Calculated properties

bare Cu(111), reaction C8H20NSi* → CH2* + C7H18NSi* at a full inhibitor layer of butyl(dimethylamino)dimethylsilane (bound by SiMe2(nBu)(NMe2) → SiC8H20N* + ½ H2; 1.3 per nm²), 1.48 nm² cell; transition-state theory on r²SCAN+rVV10 (remark: this method missed its lab check on layers' densities and losses; an unconfirmed saddle; faster ways of decomposing weren't searched; other bonds change too; the product can fall back, so it assumes a further step that takes 1 s; the products may lie far above their lowest places; the saddle may be that of another motion; with estimated vibrations); log10 of the net rate per site in s⁻¹ at 150 °C, ignoring competing reactions: -13.8; log10 of the net rate per site in s⁻¹ at 250 °C, ignoring competing reactions: -11.2; log10 of the net rate per site in s⁻¹ at 350 °C, ignoring competing reactions: -9.4; log10 of the net rate per site in s⁻¹ at 450 °C, ignoring competing reactions: -8.1
hydrogen-terminated silicon (110) surface with one H atom on each topmost Si, reaction Si-H* + Hf(MeCp)2Me(OMe) → Si-Hf(MeCp)2(OMe)* + CH4 (Hf(MeCp)2Me(OMe) = methoxo(methyl)bis(methylcyclopentadienyl)hafnium), surface cell area 1.25 nm², p = 10 Pa; transition-state theory on r²SCAN+rVV10 (remark: this method missed its lab check on sticking probabilities); log10 of the net rate per site in s⁻¹ at 150 °C, ignoring competing reactions: -14.1; log10 of the net rate per site in s⁻¹ at 250 °C, ignoring competing reactions: -11.9; log10 of the net rate per site in s⁻¹ at 350 °C, ignoring competing reactions: -10.4; log10 of the net rate per site in s⁻¹ at 450 °C, ignoring competing reactions: -9.2
amorphous Ta2O5 film surface with an areal OH density of 4.7/nm², reaction MoCl5 → MoCl4* + Cl* at a full inhibitor layer of ethanol (bound by EtOH + OH* → C2H5O* + H2O; 4.7 per nm²), surface cell area 1.27 nm², p = 10 Pa; transition-state theory on HSE06-D3(BJ)//r²SCAN+rVV10 (remark: not checked against measurements; an unconfirmed saddle; in the adsorbed product the ligand only bridges to the surface; one patch of a glass that a learned potential made; the product can fall back, so it assumes a further step that takes 1 s; the slab has a lower form; with estimated vibrations); log10 of the net rate per site in s⁻¹ at 550 °C, ignoring competing reactions: -12.1
bare TiN(100) slab, reaction MoCl5 → MoCl4* + Cl* at a full inhibitor layer of 1,3-diisopropylimidazol-2-ylidene (bound by IiPr → C9H15N2* + ½ H2; 1.7 per nm²), less one molecule per cell,, surface cell area 1.78 nm², p = 10 Pa; transition-state theory on rev-vdW-DF2//r²SCAN+rVV10 (remark: not checked against measurements; its electronic state is in doubt; the product can fall back, so it assumes a further step that takes 1 s; with estimated vibrations); log10 of the net rate per site in s⁻¹ at 250 °C, ignoring competing reactions: 1.3; log10 of the net rate per site in s⁻¹ at 400 °C, ignoring competing reactions: 1.1; log10 of the net rate per site in s⁻¹ at 550 °C, ignoring competing reactions: 1.0
hydroxylated h-La2O3(0001) with 10.0 OH nm⁻², reaction [C4H9S]* + MoCl5 → Cl* + [C4H9S]MoCl4 at a full inhibitor layer of butanethiol (bound by BuSH + OH* → C4H9S* + H2O; 5.8 per nm²), surface cell area 1.20 nm², p = 10 Pa; transition-state theory on optB88-vdW//r²SCAN+rVV10 (remark: not checked against measurements; a higher saddle may lie on the way; an unconfirmed saddle; other bonds change too; the slab has a lower form; the surface has many forms, and lower ones may exist; with estimated vibrations); log10 of the net rate per site in s⁻¹ at 250 °C, ignoring competing reactions: -28.1; log10 of the net rate per site in s⁻¹ at 400 °C, ignoring competing reactions: -22.1; log10 of the net rate per site in s⁻¹ at 550 °C, ignoring competing reactions: -18.3
amorphous SiO2 film surface with an areal OH density of 4.1/nm², reaction O-H* + Ni(dmap)2 → O-Ni(dmap)* + Hdmap (Ni(dmap)2 = bis(1-dimethylamino-2-propoxo)nickel) at a full inhibitor layer of (dimethylamino)trimethylsilane (bound by SiMe3(NMe2) + H* → SiC3H9* + C2H7N; 2.8 per nm²), less one molecule per cell,, surface cell area 1.45 nm², p = 10 Pa; transition-state theory on optB88-vdW//r²SCAN+rVV10 (remark: not checked against measurements; its electronic state is in doubt; no saddle was found; one patch of a glass that a learned potential made; the products lie above the transition state; the slab has a lower form; with estimated vibrations); log10 of the net rate per site in s⁻¹ at 150 °C, ignoring competing reactions: -1.1; log10 of the net rate per site in s⁻¹ at 250 °C, ignoring competing reactions: 0.2; log10 of the net rate per site in s⁻¹ at 350 °C, ignoring competing reactions: 1.0
clean (111) facet of Ir, reaction Ru(EtCp)2 → C14H17Ru* + H* (by C-H scission; Ru(EtCp)2 = bis(ethylcyclopentadienyl)ruthenium), surface cell area 1.02 nm², p = 10 Pa; transition-state theory on rev-vdW-DF2//r²SCAN+rVV10 (remark: this method missed its lab check on sticking probabilities; a higher saddle may lie on the way; assumes that the H is carried off; crowded by its periodic images; the adsorbed molecule has a nearly broken bond; with estimated vibrations); log10 of the net rate per site in s⁻¹ at 150 °C, ignoring competing reactions: 3.7; log10 of the net rate per site in s⁻¹ at 250 °C, ignoring competing reactions: 4.1; log10 of the net rate per site in s⁻¹ at 350 °C, ignoring competing reactions: 4.1; log10 of the net rate per site in s⁻¹ at 450 °C, ignoring competing reactions: 4.1
wurtzite CoO(0001) with 5.7 bridging OH per nm² (a model of cobalt's native oxide), carrying the product of Ru(dmbd)(CO)3 → Ru(dmbd)(CO)2* + CO, reaction Ru(dmbd)(CO)2* + H2 → Ru(dmbd)(CO)2(H2) (which leaves the surface), surface cell area 1.40 nm², p = 10 Pa; transition-state theory on optB88-vdW//r²SCAN+rVV10 (remark: not checked against measurements; other bonds change too; this method nearly closes the oxide's gap); log10 of the net rate per site in s⁻¹ at 150 °C, ignoring competing reactions: -10.0; log10 of the net rate per site in s⁻¹ at 250 °C, ignoring competing reactions: -6.7; log10 of the net rate per site in s⁻¹ at 350 °C, ignoring competing reactions: -4.9; log10 of the net rate per site in s⁻¹ at 450 °C, ignoring competing reactions: -3.8
Ge(100)-2×1:H, with a single H on every dimer atom, reaction Si2H6 → SiH3* + SiH3*, surface cell area 1.28 nm², p = 10 Pa; transition-state theory on HSE06-D3(BJ)//r²SCAN+rVV10 (remark: r2SCAN+rVV10 missed its lab check on sticking probabilities; a lower path may exist; the product can fall back, so it assumes a further step that takes 1 s; with estimated vibrations); log10 of the net rate per site in s⁻¹ at 150 °C, ignoring competing reactions: -23.5; log10 of the net rate per site in s⁻¹ at 250 °C, ignoring competing reactions: -20.1; log10 of the net rate per site in s⁻¹ at 350 °C, ignoring competing reactions: -18.6; log10 of the net rate per site in s⁻¹ at 450 °C, ignoring competing reactions: -17.6
amorphous TiO2 film surface with an areal OH density of 4.1/nm², reaction Mo(C6H6)2 → Mo(C6H6)* + C6H6, surface cell area 1.46 nm², p = 10 Pa; transition-state theory on rev-vdW-DF2//r²SCAN+rVV10 (remark: this method missed its lab check on sticking probabilities; a lower path may exist; a spin crossing wasn't calculated; a structure isn't fully relaxed; an electron probably moves on adsorption; its electronic state is in doubt; one patch of a glass that a learned potential made; the adsorbed molecule is an ion; the saddle covers only part of the step; the saddle may be that of another motion); log10 of the net rate per site in s⁻¹ at 150 °C, ignoring competing reactions: -2.4; log10 of the net rate per site in s⁻¹ at 250 °C, ignoring competing reactions: -1.5; log10 of the net rate per site in s⁻¹ at 350 °C, ignoring competing reactions: -1.2; log10 of the net rate per site in s⁻¹ at 450 °C, ignoring competing reactions: -0.9
amorphous HfO2 film surface with an areal OH density of 6.7/nm², reaction O-H* + Hf(NMe2)4 → O-Hf(NMe2)3* + HNMe2 (Hf(NMe2)4 = tetrakis(dimethylamido)hafnium) at a full inhibitor layer of butyl(dimethylamino)dimethylsilane (bound by SiMe2(nBu)(NMe2) + H* → SiC6H15* + C2H7N; 2.5 per nm²), surface cell area 1.19 nm², p = 10 Pa; transition-state theory on rev-vdW-DF2//r²SCAN+rVV10 (remark: not checked against measurements; a surface atom is drawn up, over an unknown barrier; an unconfirmed saddle; one patch of a glass that a learned potential made; the separated products may be too high; with estimated vibrations); log10 of the net rate per site in s⁻¹ at 150 °C, ignoring competing reactions: -32.4; log10 of the net rate per site in s⁻¹ at 250 °C, ignoring competing reactions: -27.2; log10 of the net rate per site in s⁻¹ at 350 °C, ignoring competing reactions: -23.7
amorphous Si3N4 with F and NH surface densities of 4.3 and 4.3 nm⁻², respectively, reaction Ru(dmbd)(CO)3 → RuC9H10O3* (in which the surface's Si-N bond parts; Ru(dmbd)(CO)3 = tricarbonyl(2,3-dimethylbutadiene)ruthenium), surface cell area 1.16 nm², p = 10 Pa; transition-state theory on ωB97M-V//r²SCAN+rVV10 (remark: r2SCAN+rVV10 missed its lab check on sticking probabilities; its edge-sharing tetrahedra may be unusually reactive; one patch of a glass that a learned potential made; the product can fall back, so it assumes a further step that takes 1 s; the slab has a lower form; with estimated vibrations); log10 of the net rate per site in s⁻¹ at 150 °C, ignoring competing reactions: -20.5; log10 of the net rate per site in s⁻¹ at 250 °C, ignoring competing reactions: -17.1; log10 of the net rate per site in s⁻¹ at 350 °C, ignoring competing reactions: -14.8; log10 of the net rate per site in s⁻¹ at 450 °C, ignoring competing reactions: -13.7
clean (110) facet of Mo, reaction Ru(tmm)(CO)3 → Ru(tmm)(CO)3* (between the inhibitors; Ru(tmm)(CO)3 = tricarbonyl(trimethylenemethane)ruthenium) at a full inhibitor layer of (dimethylamino)trimethylsilane (bound by SiMe3(NMe2) → SiC5H14N* + ½ H2; 2.0 per nm²), surface cell area 1.54 nm², p = 10 Pa; transition-state theory on r²SCAN+rVV10 (remark: not checked against measurements; from a constrained structure, not a true saddle; its electronic state is in doubt; the inhibitors move aside, over an unknown barrier; the top may be a constrained point on the way into the layer; with estimated vibrations); log10 of the net rate per site in s⁻¹ at 150 °C, ignoring competing reactions: -2.8; log10 of the net rate per site in s⁻¹ at 250 °C, ignoring competing reactions: -2.8; log10 of the net rate per site in s⁻¹ at 350 °C, ignoring competing reactions: -2.8
hydroxylated m-ZrO2(-111) with 4.5 bridging OH/nm², reaction Si(nPr)(OMe)3 → Si(nPr)(OMe)2* + OMe* (with one of the surface's OH pulled off it and onto the Si; Si(nPr)(OMe)3 = trimethoxy(propyl)silane), surface cell area 1.33 nm², p = 10 Pa; transition-state theory on ωB97M-V//r²SCAN+rVV10 (remark: r2SCAN+rVV10 missed its lab check on sticking probabilities; a higher saddle may lie on the way; includes a rearrangement of the surface; the product can fall back, so it assumes a further step that takes 1 s; with estimated vibrations); log10 of the net rate per site in s⁻¹ at 150 °C, ignoring competing reactions: -4.4; log10 of the net rate per site in s⁻¹ at 250 °C, ignoring competing reactions: -3.6; log10 of the net rate per site in s⁻¹ at 350 °C, ignoring competing reactions: -4.3; log10 of the net rate per site in s⁻¹ at 450 °C, ignoring competing reactions: -6.4
clean (110) facet of Ta, reaction [C6H5N]H* + HfCl4 → [C6H5N]HfCl3* + HCl at a full inhibitor layer of aniline (bound by aniline → C6H6N* + ½ H2; 2.4 per nm²), surface cell area 1.23 nm², p = 10 Pa; transition-state theory on rev-vdW-DF2//r²SCAN+rVV10 (remark: not checked against measurements; with estimated vibrations); log10 of the net rate per site in s⁻¹ at 150 °C, ignoring competing reactions: -7.1; log10 of the net rate per site in s⁻¹ at 250 °C, ignoring competing reactions: -5.9; log10 of the net rate per site in s⁻¹ at 350 °C, ignoring competing reactions: -5.1
bare W(110), reaction Mo(MeCp)(CO)2(NO) → O* + C8H7MoNO2* (Mo(MeCp)(CO)2(NO) = dicarbonyl(methylcyclopentadienyl)(nitrosyl)molybdenum) at a full inhibitor layer of butanethiol (bound by BuSH → C4H9S* + ½ H2; 6.1 per nm²), 1.48 nm² cell, gas at 10 Pa; transition-state theory on optB88-vdW//r²SCAN+rVV10 (remark: not checked against measurements; a structure isn't fully relaxed; from a constrained structure, not a true saddle; the final products' energy is unknown; the inhibitors move aside, over an unknown barrier; with estimated vibrations); log10 of the net rate per site in s⁻¹ at 150 °C, ignoring competing reactions: -58.8; log10 of the net rate per site in s⁻¹ at 250 °C, ignoring competing reactions: -48.6; log10 of the net rate per site in s⁻¹ at 350 °C, ignoring competing reactions: -41.6
clean (111) facet of Pt, reaction Ru(EtCp)(NC4H4) → Ru(EtCp)* + NC4H4* (Ru(EtCp)(NC4H4) = (ethylcyclopentadienyl)(pyrrolyl)ruthenium), surface cell area 1.07 nm², p = 10 Pa; transition-state theory on rev-vdW-DF2//r²SCAN+rVV10 (remark: this method missed its lab check on sticking probabilities; a lower, reacted state exists; its electronic state is in doubt; with estimated vibrations); log10 of the net rate per site in s⁻¹ at 150 °C, ignoring competing reactions: 4.2; log10 of the net rate per site in s⁻¹ at 250 °C, ignoring competing reactions: 4.1; log10 of the net rate per site in s⁻¹ at 350 °C, ignoring competing reactions: 4.0; log10 of the net rate per site in s⁻¹ at 450 °C, ignoring competing reactions: 2.7
clean c-TaN(100), distorted, reaction HfCl4 → HfCl4* (between the inhibitors) at a full inhibitor layer of 3-hexyne (bound by hexyne → C6H9* + ½ H2; 3.2 per nm²), less one molecule per cell,, surface cell area 1.54 nm², p = 10 Pa; transition-state theory on optB88-vdW//r²SCAN+rVV10 (remark: not checked against measurements; from a constrained structure, not a true saddle; its electronic state is in doubt; the ideal slab's distortion is peculiar to this cell; the top may be a constrained point on the way into the layer; with estimated vibrations); log10 of the net rate per site in s⁻¹ at 150 °C, ignoring competing reactions: 2.6; log10 of the net rate per site in s⁻¹ at 250 °C, ignoring competing reactions: 2.0; log10 of the net rate per site in s⁻¹ at 350 °C, ignoring competing reactions: 1.6
Si0.5Ge0.5(100)-2×1 surface with one hydrogen atom bonded to each end of every dimer, reaction Si-H* + MoOCl4 → Si-Cl* + MoHOCl3, surface cell area 1.22 nm², p = 10 Pa; transition-state theory on HSE06-D3(BJ)//r²SCAN+rVV10 (remark: r2SCAN+rVV10 missed its lab check on sticking probabilities; a higher saddle may lie on the way; a lower path may exist; an electron probably moves on adsorption; its electronic state is in doubt; one random arrangement of the alloy); log10 of the net rate per site in s⁻¹ at 150 °C, ignoring competing reactions: 3.5; log10 of the net rate per site in s⁻¹ at 250 °C, ignoring competing reactions: 2.7; log10 of the net rate per site in s⁻¹ at 350 °C, ignoring competing reactions: 2.2; log10 of the net rate per site in s⁻¹ at 450 °C, ignoring competing reactions: 1.8
clean C54-TiSi2(001), reaction HfCp(OMe)3 → Hf(OMe)3* + C5H5* (HfCp(OMe)3 = (cyclopentadienyl)trimethoxohafnium), surface cell area 1.57 nm², p = 10 Pa; transition-state theory on optB88-vdW//r²SCAN+rVV10 (remark: r2SCAN+rVV10 missed its lab check on sticking probabilities; a higher saddle may lie on the way; other bonds change too; the product can fall back, so it assumes a further step that takes 1 s; the saddle may be that of another motion; the slab has a lower form; with estimated vibrations); log10 of the net rate per site in s⁻¹ at 150 °C, ignoring competing reactions: -1.9; log10 of the net rate per site in s⁻¹ at 250 °C, ignoring competing reactions: -1.4; log10 of the net rate per site in s⁻¹ at 350 °C, ignoring competing reactions: -1.0; log10 of the net rate per site in s⁻¹ at 450 °C, ignoring competing reactions: -0.8
clean (0001) facet of Ru, reaction Ir(MeCp)(chd) → Ir(MeCp)* + chd* (Ir(MeCp)(chd) = (1,3-cyclohexadiene)(methylcyclopentadienyl)iridium), surface cell area 1.01 nm², p = 10 Pa; transition-state theory on rev-vdW-DF2//r²SCAN+rVV10 (remark: this method missed its lab check on sticking probabilities; crowded by its periodic images; the adsorbed molecule has a nearly broken bond; the saddle covers only part of the step; with estimated vibrations); log10 of the net rate per site in s⁻¹ at 150 °C, ignoring competing reactions: -3.2; log10 of the net rate per site in s⁻¹ at 250 °C, ignoring competing reactions: 0.2; log10 of the net rate per site in s⁻¹ at 350 °C, ignoring competing reactions: 2.4; log10 of the net rate per site in s⁻¹ at 450 °C, ignoring competing reactions: 3.7
Cu2O(100) with 5.6 bridging OH per nm² (a model of copper's native oxide), carrying the product of Mo(C6H6)2 → C12H11Mo* + H* (by C-H scission), reaction Mo(C6H6)(C6H5)* + H2 → Mo(C6H5)(H2)* + C6H6 (with the co-reactant's H-H bond parted), 1.43 nm² cell, gas at 10 Pa; transition-state theory on optB88-vdW//r²SCAN+rVV10 (remark: not checked against measurements; a higher saddle may lie on the way; a lower path may exist; an approximate top, which may be no true saddle; an unconfirmed saddle; the precursor's own reaction is doubtful; with estimated vibrations); log10 of the net rate per site in s⁻¹ at 150 °C, ignoring competing reactions: -12.2; log10 of the net rate per site in s⁻¹ at 250 °C, ignoring competing reactions: -9.2; log10 of the net rate per site in s⁻¹ at 350 °C, ignoring competing reactions: -7.0; log10 of the net rate per site in s⁻¹ at 450 °C, ignoring competing reactions: -5.5
amorphous Al2O3 film surface with an areal OH density of 7.2/nm², reaction [C6H6N]* + GaCl3 → Cl* + [C6H6N]GaCl2 at a full inhibitor layer of aniline (bound by aniline + OH* → C6H6N* + H2O; 4.5 per nm²), less one molecule per cell,, surface cell area 1.11 nm², p = 10 Pa; transition-state theory on r²SCAN+rVV10 (remark: not checked against measurements; from a constrained structure, not a true saddle; one patch of a glass that a learned potential made; the slab has a lower form; with estimated vibrations); log10 of the net rate per site in s⁻¹ at 150 °C, ignoring competing reactions: 1.2; log10 of the net rate per site in s⁻¹ at 250 °C, ignoring competing reactions: 1.9; log10 of the net rate per site in s⁻¹ at 350 °C, ignoring competing reactions: 1.4
hydroxylated rutile SnO2(110) surface, terminal OH density 4.7 nm⁻² and bridging OH density 4.7 nm⁻², reaction O-H* + MoO2Cl2 → O-MoO2Cl* + HCl at a full inhibitor layer of (dimethylamino)trimethylsilane (bound by SiMe3(NMe2) + H* → SiC3H9* + C2H7N; 2.3 per nm²), less one molecule per cell,, surface cell area 1.29 nm², p = 10 Pa; transition-state theory on HSE06-D3(BJ)//r²SCAN+rVV10 (remark: not checked against measurements; sensitive to the slab's thickness; with estimated vibrations); log10 of the net rate per site in s⁻¹ at 250 °C, ignoring competing reactions: 3.5; log10 of the net rate per site in s⁻¹ at 400 °C, ignoring competing reactions: 2.7; log10 of the net rate per site in s⁻¹ at 550 °C, ignoring competing reactions: 2.2
amorphous WO3 with 4.1 OH per nm² (a model of tungsten's native oxide), carrying the product of MoO2(acac)2 → MoO2(acac)* + acac*, reaction MoO2(acac)* + H2 → MoHO2* + Hacac, surface cell area 1.46 nm², p = 10 Pa; transition-state theory on ωB97M-V//r²SCAN+rVV10 (remark: not checked against measurements; a structure isn't fully relaxed; one patch of a glass that a learned potential made; the precursor's own reaction is doubtful); log10 of the net rate per site in s⁻¹ at 150 °C, ignoring competing reactions: -12.8; log10 of the net rate per site in s⁻¹ at 250 °C, ignoring competing reactions: -9.9; log10 of the net rate per site in s⁻¹ at 350 °C, ignoring competing reactions: -7.9; log10 of the net rate per site in s⁻¹ at 450 °C, ignoring competing reactions: -6.4
bare Co(0001), reaction [C3H9O3Si]* + HfCl4 → Cl* + [C3H9O3Si]HfCl3* at a full inhibitor layer of trimethoxy(propyl)silane (bound by Si(nPr)(OMe)3 → SiC6H15O3* + ½ H2; 1.4 per nm²), less one molecule per cell,, 1.47 nm² cell, gas at 10 Pa; transition-state theory on r²SCAN+rVV10 (remark: not checked against measurements; a higher saddle may lie on the way; from a constrained structure, not a true saddle; with estimated vibrations); log10 of the net rate per site in s⁻¹ at 150 °C, ignoring competing reactions: 4.2; log10 of the net rate per site in s⁻¹ at 250 °C, ignoring competing reactions: 4.1; log10 of the net rate per site in s⁻¹ at 350 °C, ignoring competing reactions: 4.0